Computed values

(010) Ca1 La2 O6 Zr1 surface [P21/c, monoclinic], 9.0 Å thick layer
functional: HSE06
IP: 6.2 eV

(100) Bi1 O3 V1 surface [Pnma, orthorhombic], 5.6 Å thick layer
functional: HSE06
remark: doubtful: this k-mesh is coarse for a metal
IP: 4.3 eV

Cd2Zn2S3Te [R3m], (11-20) surface, 4.0 Å film
functional: N12-SX
IP: 6.3 eV

In2PSb, (110) film, about 9 Å thick, with As for the outermost P
functional: TM
IP: 4.8 eV